rev-vdW-DF2 run on O_Al in IrAl(110) (top surface layer, Al/Ir-terminated), O shifts off the site during geometry optimization (remark: this method missed its lab check on pure metals; reference state: a whole plane shifted sideways, so it may depend on the slab's size) finished: segregation energy relative to the equivalent site 4.4 Å below the surface (negative if this site is favored) = -2.26 eV
r²SCAN-D4//PBE0-D3(BJ) run on gas-phase reaction AsEt3 + HF → AsEt2F + C2H6 finished: heat of reaction at 298 K (ΔH, negative if exothermic) = -59.6 kJ/mol
PBEsol on HSE06 geometries run on α-quartz SiO2 (P3221), Hf on Si's site next to interstitial O, charge -1, spin 1/2, about C1 symmetry, nucleus: Si with 4 O at 1.59 to 1.63 Å, 2.96 Å from the atom with the most spin finished: site spin magnetisation (Voronoi-cell integration) = 0.000 electrons
r²SCAN run on amorphous In-Ga-Zn oxide (In:Ga:Zn = 3:1:1), O atom (bonded to 2 In and 1 Ga; to 2 In and 2 Ga without the defect; 3.73 Å from the defect) at interstitial H (charge -1; as a hydroxyl; nearest metals Ga at 2.4 Å, Zn at 2.7 Å, Ga at 2.8 Å, Zn at 2.8 Å and Zn at 3.0 Å) (remark: not checked against measurements; a learned potential made the glass; it may ionize in a larger cell; metals trap two of the electrons, and in HSE06 such forms are almost never as stable as charge +1; includes a lasting rearrangement of the glass; without the cell's charged background, about 0.2 eV higher per unit of positive charge; with the core hole its sign may differ) finished: O 1s XPS binding energy shift (initial-state approximation) referenced to the mean of all O sites in the defect-free film = 0.13 eV, change in the atom's initial-state O 1s binding energy on introducing the defect = -0.04 eV